Computed values

Calculations on Al2MgB2O7 (#155) with SCAN yield a theoretical Eg of 5.3 eV.

With PBEsol, we obtain for KClF6 (#148) (uniaxial strain ε = +1.5% along [11-20]) a lowest ω_opt(Γ) (< 0 if imaginary) of 35.99 1/cm, a one-third of the trace of the high-frequency dielectric tensor of 2.435 and a static refractive index n(0) averaged over directions of 1.560.

Calculations on ZrTi2W (P4/mmm) with PET-OMat-S (machine-learned potential) yield a B0 of 109 GPa.

With r2SCAN, we obtain for ordered Ga0.5Al0.5S (#62) a density of 3.073 g/cm^3, a ⟨dNN⟩ of 2.367 angstrom, a length of lattice vector a of 6.075 angstrom, a unit-cell parameter b of 3.684 angstrom, a unit cell dimension c of 15.53 angstrom and an average distance from the S site to its first coordination shell of 2.406 angstrom.

Calculations on Zr5Te (#65) (at a pressure of 8 GPa) with HSE06 (remark: without LO-TO splitting) yield an ω_max(Γ) of 214 1/cm.

Calculations on Cu2CdGeTe4 (I-42m) (+1.6% uniaxial strain along [001]) with PBEsol (remark: without LO-TO splitting) yield an ω_max(Γ) of 219 1/cm.

Calculations on BaSO3 (#11) (same cell size and shape as BaSeO3) with HSE06+BSE yield an Eb^exc of the direct-exciton ground state of 1.167 eV, a lowest optically allowed excitonic transition energy of 4.769 eV and a RI at 589 nm (incl. excitons) of 1.847.

Calculations on TiRu2RhAl2 (Cmmm) with MACE-MPA-0 (machine-learned potential) yield a lowest ω_opt(Γ) (< 0 if imaginary) of 137.3 1/cm.

With DD-r2SCANH, we obtain for MgSe (#136) ([001], [110] shear strain component = +3.38%) a theoretical Eg of 4.5 eV. Measurements on unstrained MgSe (zincblende, F-43m) find a band gap of 4.0 eV.

With r2SCAN, we obtain for Cu2SiTeS2 (Cc) a density of 4.803 g/cm^3, a ⟨dNN⟩ of 2.257 angstrom, a length of lattice vector a of 6.645 angstrom, a unit-cell parameter b of 11.53 angstrom, a unit cell dimension c of 6.639 angstrom and a conventional unit cell angle β of 109.5 deg.

Calculations on IrB (#194) with PET-OMAD-S (machine-learned potential) yield a mean atomic volume of 10 Å3/atom.

With PBEsol, we obtain for Ti3W2 (R-3m) a mean atomic volume of 16 Å3/atom.

With HSE06, we obtain for ordered MgGeP0.5Sb1.5 (#5) a hole effective mass (harmonic mean over directions) of 0.178 m_e, a G_VRH of 23.97 GPa, an E_VRH of 62.03 GPa, an ω_max(Γ) of the simulation cell of 354.4 1/cm, a Poisson's ratio (Hill) of 0.294 and a polycrystalline longitudinal elastic wave velocity vl of 4.384 km s⁻¹.

With PET-MAD-S 1.6+D3(BJ) (machine-learned potential), we obtain for Ge2SSe3 (Cm) a mean atomic volume of 29 Å3/atom.

With PET-MAD-S 1.6 (machine-learned potential), we obtain for Sn2Rh (#225) (+2% biaxial (001) strain at constant perpendicular cell length) an E_strain of 11.14 meV/atom and an average of the two in-plane principal stresses (tension taken as positive) of 4.030 GPa.

With r2SCAN, we obtain for RhCdTlCl6 (#149) (biaxial ε∥ = -0.5%, (10-10) plane) an E_strain of 0.135 meV/atom and an average of the two in-plane principal stresses (tension taken as positive) of -0.149 GPa.

With r2SCAN, we obtain for AuCaSb (#186) a lowest ω_opt(Γ) (< 0 if imaginary) of 46.12 1/cm.

Calculations on AlCr2B2 (#65) with SevenNet-l3i5 (machine-learned potential) yield a mean atomic volume of 10 Å3/atom.

With PET-MAD-S 1.6 (machine-learned potential), we obtain for ordered Cs0.5Rb0.5NaS (#99) a G_VRH of 12.28 GPa, an E_VRH of 31.32 GPa, an elastic stiffness c11 of 46.03 GPa, an elastic stiffness c12 of 6.55 GPa, an elastic stiffness c13 of 18.12 GPa and an elastic stiffness c33 of 31.86 GPa.

Calculations on InCuBr4 (#82) with HSE06 yield a me* of 0.42 m_e.

With HSE06, we obtain for PbZn2SeTe2 (Cm) a theoretical Eg (direct) of 2.304 eV.

Calculations on AlGaNSb (#115) with HSE06 (remark: without LO-TO splitting) yield an ω_max(Γ) of 808 1/cm.

With GAM, we obtain for TlLi2PO4 (#121) an elastic stiffness c33 of 80.34 GPa, an elastic stiffness c44 of 10.17 GPa and a Poisson's ratio (Hill) of 0.381.

With PBEsol, we obtain for KCsSe (#216) (remark: without LO-TO splitting) an ω_max(Γ) of 101 1/cm.

With HSE06, we obtain for TiLi2TeO6 (#225) a heat of formation of -1.9 eV/atom.

Calculations on Cu2AuAg6Sn3 (C2/m) with PET-OMAD-S (machine-learned potential) (remark: doubtful: the cell and its end members may not have kept one structure) yield an enthalpy of mixing ΔH_mix from the P4/mmm end members AuAg2Sn and CuAg2Sn of 5.067 meV/atom.

Calculations on Co2BaF6 (#162) (uniaxial strain ε = +2.4% along [11-20]) with r2SCAN yield a mean atomic volume of 16 Å3/atom.

Calculations on rutile (TiO2) with PBEsol yield a density of 4.281 g/cm^3, a ⟨dNN⟩ of 1.942 angstrom, a length of lattice vector a of 4.591 angstrom, a unit cell dimension c of 2.939 angstrom and a Ti-site bond length averaged over the 6 nearest neighbours of 1.954 angstrom. As measured, it has a density of 4.17 g/cm³ (rutile, given as specific gravity) and a = 4.584, c = 2.953 Å (rutile).

With HSE06, we obtain for TaGaBa2O6 (#225) a B0 of 172 GPa.

Calculations on NiYSb (#194) with PBEsol (remark: without LO-TO splitting) yield an ω_max(Γ) of 250 1/cm.

With PBEsol, we obtain for PtCuF6 (#148) an electronic DOS in a window of about ±0.2 eV centered on the Fermi energy of 0.683 states/eV per atom, a spin polarisation near the Fermi level of -99.87 %, a G_VRH of 14.99 GPa, an E_VRH of 39.71 GPa, an elastic stiffness c11 of 49.94 GPa and an elastic stiffness c12 of 18.22 GPa.

With vdW-DF2, we obtain for LaYSc2Au4Ga4 (C2/m) a mean atomic volume of 22 Å3/atom.